{"formula": "Pb4Sb", "sg": "P-1", "case": "In_Pb defect (next to 10 Pb and 2 Sb), 1-in-28 replacement", "xc": "PBE", "remark": "doubtful: the cells may differ in a second way, such as a distortion that only some of them made, so their differences needn't come from the stated change", "density of states within about 0.4 eV of the Fermi level [states/eV per atom]": 0.553}